Sc-doped antipolar orthorhombic Pbca Hf0.75Zr0.25O2 with 6.25% Sc on the cation sites and 1.56% charge-compensating O vacancies on the O sites, σ = 0, single SQS configuration, Hf23Zr7Sc2O63 by r²SCAN+rVV10 -> effective coordination of Sc atoms 6.3, average bond length lav of Sc 2.140 Å, effective coordination of Hf atoms 6.8, average bond length lav of Hf 2.129 Å, effective coordination of Zr atoms 6.8, average bond length lav of Zr 2.150 Å
(Sc, W)-codoped t-HfO2 (P42/nmc) with dopants on 12.5% and 6.25% of cation sites, respectively, σ = 0, single SQS configuration, Hf26Sc4W2O64 by r²SCAN+rVV10 (remark: the tetragonal cell is distorted, and is tetragonal only on average; the atoms moved further after the cell was relaxed, which leaves some stress) -> effective coordination of Sc atoms 6.8, average bond length lav of Sc 2.177 Å, effective coordination of Hf atoms 6.7, average bond length lav of Hf 2.134 Å, effective coordination of W atoms 5.1, average bond length lav of W 1.875 Å
polar orthorhombic HfO2 (space group 29) with cation-site Sc at 6.25% and compensating O vacancies on 1.56% of the O sublattice, -2% biaxial strain relative to the polar phase's (111) plane, lowest-energy orientation for this phase, one Hf30Sc2O63 SQS cell by r²SCAN+rVV10 -> effective coordination of Sc atoms 6.3, average bond length lav of Sc 2.120 Å, effective coordination of Hf atoms 6.7, average bond length lav of Hf 2.114 Å, effective coordination of O atoms 3.4, average bond length lav of O 2.114 Å